Computed values

DFT (r2SCAN) run on orthorhombic BaSr2Zn4 intermetallic (Immm), (100)-oriented surface, film 4.4 angstroms in thickness finished: electron work function = 2.5 eV